First-principles data

amorphous oxide of In and Zn in the atomic ratio 1:3, O atom (bonded to 1 In and 3 Zn; 2.96 Å from the defect) at an O vacancy with one H 3.9 Å away (charge -1; as H on metal; the missing O was bonded to 1 In and 3 Zn; the metals nearest to the vacant site are Zn at 1.5 Å, Zn at 1.7 Å, Zn at 1.8 Å, Zn at 2.6 Å and Zn at 2.9 Å) by LAK on r2SCAN geometries (remark: such values missed their lab check; a learned potential made the glass; metals trap two of the electrons, and in HSE06 such forms are almost never as stable as charge +1; the sign means little, as η is near 1) -> nuclear quadrupole coupling constant C_Q of ¹⁷O -1.38 MHz